bcc tantalum metal(111), 22.0 Å slab
functional: GGA-PBE
density of states within about 0.2 eV of the Fermi energy: 1.305 states/eV per atom

delta′-Ti2N (I41/amd), (110) surface, 4.4 Å film
functional: GGA-PBE
density of states within about 0.2 eV of the Fermi energy: 1.273 states/eV per atom

Sn2GeSi (R3m, #160)
functional: GGA-PBEsol
density of states within about 0.2 eV of the Fermi energy: 0.194 states/eV per atom

In (indium) (Im-3m, #229), (110) face, 16.2 Å slab
functional: GGA-PBE
density of states within about 0.2 eV of the Fermi energy: 0.536 states/eV per atom

Au2Ag(010) (Immm, #71), 4.1 Å slab
functional: GGA-PBEsol
density of states within about 0.2 eV of the Fermi energy: 0.327 states/eV per atom

As (Cmce), sheet, 3 layers
functional: DFT-LDA
density of states within about 0.2 eV of the Fermi energy: 0.058 states/eV per atom

Li (lithium metal) (Im-3m, #229), (110) face, 9.7 Å slab
functional: GGA-PBE
density of states within about 0.2 eV of the Fermi energy: 0.514 states/eV per atom

Ti3Sn2Sb2 (C2/m), (001) surface, 16.1 Å film
functional: GGA-PBEsol
density of states within about 0.2 eV of the Fermi energy: 0.822 states/eV per atom

Fe2Co (Fmmm)
functional: GGA-PBEsol
density of states within about 0.2 eV of the Fermi energy: 0.784 states/eV per atom
average Fermi velocity: 3.572 10⁵ m/s
degree of spin polarisation around EF: -26.19 %
largest atomic spin magnetic moment: 2.460 μ_B

Pd4Se (P-421c), (001) surface, 5.6 Å film
functional: GGA-PBE
density of states within about 0.2 eV of the Fermi energy: 0.831 states/eV per atom

RuIr (P-6m2, #187)
functional: GGA-PBE
density of states within about 0.2 eV of the Fermi energy: 0.910 states/eV per atom
average Fermi velocity: 5.352 10⁵ m/s

L10 NiPd
functional: GGA-PBE
density of states within about 0.2 eV of the Fermi energy: 1.671 states/eV per atom
average Fermi velocity: 2.715 10⁵ m/s
degree of spin polarisation around EF: -76.99 %
isotropic shear modulus μ (Hill approximation): 68.91 GPa
Hill-averaged Young's modulus: 182.9 GPa
elastic constant C11: 266.2 GPa